DFT results

TiPtCa2Si2O10 (Pc)
functional: DFT-HSE06
computed bandgap: 2.47 eV

Sc6UC6 (R-3)
functional: DFT-HSE06
computed bandgap: 1.30 eV

V17S32 (P-1)
functional: DFT-HSE06
computed bandgap: 0.11 eV

SrSiP2 (P41212)
functional: DFT-HSE06
computed bandgap: 1.67 eV

Be7Cu16PbGe7SiTe32 (P1)
functional: HSEsol
computed bandgap: 0.78 eV

CaBiZnO2(AsO4) (Pnma)
functional: DFT-r2SCAN
computed bandgap: 3.54 eV

Al3CuO6 (Cm)
functional: r²SCAN+U
computed bandgap: 1.24 eV

Ti6ON2 (P-31m)
functional: DFT-r2SCAN
computed bandgap: 0.00 eV

GeSbTe2I (P321)
functional: DFT-HSE06
computed bandgap: 1.03 eV

LaCs3F6 (Ia-3)
functional: DFT-HSE06
computed bandgap: 7.25 eV

CuLu3SiS7 (P63)
functional: an optimally tuned hybrid with spin-orbit coupling
computed bandgap: 3.46 eV

AlIn3Tl4S8 (P4/nbm)
functional: DFT-HSE06
computed bandgap: 1.34 eV

LaTaO4 (lanthanum tantalate) (Pbcm)
functional: DFT-HSE06
computed bandgap: 4.20 eV

AlK2ICl4 (Pbcm)
functional: DFT-HSE06
computed bandgap: 4.25 eV

CdAgBa3S3F3 (Pmm2)
functional: G0W0 with spin-orbit coupling
computed bandgap: 2.92 eV

Ru2Sr2O9 (P-1)
functional: DFT-HSE06
computed bandgap: 0.00 eV